ZnEuGe (P6_3/mmc)
functional: r²SCAN
formation energy: -0.67 eV/atom

tetrataenite (NiFe)
functional: PBEsol+DMFT at 600 K with a fixed double counting, paramagnetic
paramagnet's gap by DMFT: 0.0 eV
largest instantaneous local moment along one axis by DMFT: 2.56 μB
paramagnet's largest lasting local moment along one axis by DMFT: 2.19 μB

TaLa6O12 (R-3)
functional: r²SCAN
magnetic moment: 0.05 μB/atom

MgCu2Se2 (P-3m1)
functional: r²SCAN
density: 5.78 g/cm³
cohesive energy: 3.52 eV/atom

LaNiSi (I41md)
functional: r²SCAN
volume: 20.4 Å³/atom

NiGeO3 (R-3)
functional: r²SCAN+U+rVV10
density: 6.23 g/cm³
energy above competing phases: 24 meV/atom

BaPd2Sn (Pmmn)
functional: r²SCAN
density: 7.49 g/cm³
energy above competing phases: -34 meV/atom
cohesive energy: 4.11 eV/atom
states at Fermi level: 0.62 per eV per atom

SnGa2MgN4 (I-42m)
functional: r²SCAN
magnetic moment: 0.00 μB/atom